DFT results

- Si vacancy near the interface of nitrided SiO2 on Si0.75Ge0.25(110) strained to Si, 2.7 Å deep in Si₀.₇₅Ge₀.₂₅ from interface 1, site coordinated by 2 Ge and 2 Si: HISS (remark: one site in one model; one charge is only metastable; the same calculation in HSE06 missed its lab check) ε(-1/-2) − E_VBM, Si₀.₇₅Ge₀.₂₅ 1.22 eV